Computed values

Formula	Symmetry	Case	Functional	Remark	Result
fluorite-type PtSn2	Fm-3m	Nb substituting for Sn, 1 in 16	PBEsol	doubtful	substitution energy E_sub 0.39 eV
Sr₄Cu₃AgZn₂	Cm	-	r2SCAN	-	isotropic aggregate V_P 3.395 km/s; transverse wave speed c_T in a polycrystalline solid 1.781 km/s; Debye temperature derived from elastic moduli 202.3 K